Simulation summary

crystal  theory  remark  result
the gas-phase reaction [Ga(OtBu)3]2 → 2 Ga(OtBu)3  ωB97M(2)//PBE0-D3(BJ)  not checked against measurements  enthalpy of dissociation at 298 K 196.2 kJ mol⁻¹
splitting of BH2OH* into co-products BH2* and OH* on the (110) face of tungsten  optB88-vdW//rev-vdW-DF2  the same calculation in rev-vdW-DF2 missed its lab check  forward barrier E_a,fwd, referenced to the adsorbed reactant 0.63 eV; E_TS relative to the gas-phase reactant -1.55 eV